a-HfO2 (6.7 OH/nm²), reaction [C2H4S2]H* + HfCl4 → [C2H4S2]HfCl3* + HCl at a full inhibitor layer of 1,2-ethanedithiol (bound by ethanedithiol + OH* → C2H5S2* + H2O; 3.3 per nm²), less one molecule per cell,, 1.19 nm² supercell, gas pressure 10 Pa
functional: transition-state theory on HSE06-D3(BJ)//r²SCAN+rVV10
remark: not checked against measurements; one patch of a glass that a learned potential made; with estimated vibrations
log10 of the net rate per site in s⁻¹, ignoring competing reactions (150 °C): -1.8
log10 of the net rate per site in s⁻¹, ignoring competing reactions (250 °C): 1.2
log10 of the net rate per site in s⁻¹, ignoring competing reactions (350 °C): 2.2

bare Ru(0001), reaction Ru(acac)3 → Ru(acac)2* + acac* (Ru(acac)3 = tris(acetylacetonato)ruthenium) at a full inhibitor layer of acetic acid (bound by AcOH → C2H3O2* + ½ H2; 7.6 per nm²), 1.57 nm² cell, gas at 10 Pa
functional: transition-state theory on optB88-vdW//r²SCAN+rVV10
remark: not checked against measurements; a surface atom is drawn up, over an unknown barrier; from a constrained structure, not a true saddle; the final products' energy is unknown; with estimated vibrations
log10 of the net rate per site in s⁻¹, ignoring competing reactions (150 °C): -60.1
log10 of the net rate per site in s⁻¹, ignoring competing reactions (250 °C): -50.0
log10 of the net rate per site in s⁻¹, ignoring competing reactions (350 °C): -43.1